SnCdO2 (P4mm) was studied in LDA, where its conduction-band effective mass equals 0.32 m0.
Within SCAN, Sn2Zr2CGe3 (R3m) is found to have a D(E) averaged from about 0.2 eV below to about 0.2 eV above E_F of 0.345 states/eV per atom.